Formula; Symmetry; System; Method; Remark; Result
Pt4LiCu11; Ama2; far pair; HISS; doubtful: it includes the strain energy of another functional's geometry; energy change ΔE on forming the pair from isolated defects 0.005 eV
SrPdRuGe2; I-4m2, no. 119; (100) facet, 8.4 Å film; LDA (VWN); doubtful: it includes the strain energy of another functional's geometry; surface energy σ 1.43 J/m2
Hf2Co6B; Fm-3m, no. 225; -; DFT-PBEsol; -; min. optical phonon freq. at Γ (imag. as negative) 94.76 1/cm
ScAgTe2; P-3m1, no. 164; (10-10) facet, 10.8 Å film; r2SCAN+D3(BJ)-ATM; -; EA 4.59 eV
Ba2La6Te5S3; Imm2, no. 44; -; SevenNet-l3i5 (machine-learned potential); -; mean atomic volume 33.2 Å^3/atom
Ga2PSb; I-42d; (110) surface, 12.3 Å film; PBEsol+D3(BJ); doubtful: it includes the strain energy of another functional's geometry; surface energy σ 0.99 J/m2
Cs2KNiF6; Fm-3m, no. 225; Sr_Cs center, 1 in 8; r2SCAN+rVV10; doubtful; "density of states within about 0.4 eV of the Fermi energy 0.117 states/eV per atom; spin polarization near the Fermi level -44.29 %; cell spin magnetic moment 7 Bohr magnetons; maximum spin magnetic moment on a single atom 2.017 Bohr magnetons"
MgScPtCu; F-43m, no. 216; -; DFT-PBEsol; -; density of states within about 0.4 eV of the Fermi energy 0.565 states/eV per atom